CaPd2Ge2 [I4/mmm], biaxial ε∥ = +3%, (001) plane by DFT (PBE) => mean density of states in a window of roughly ±0.2 eV centred on EF 0.535 states/eV per atom, strain energy 7.231 meV/atom, mean biaxial stress (tension positive) 2.066 GPa
LaNiBN [P4/nmm] by DFT (PBE) => mean density of states in a window of roughly ±0.2 eV centred on EF 0.451 states/eV per atom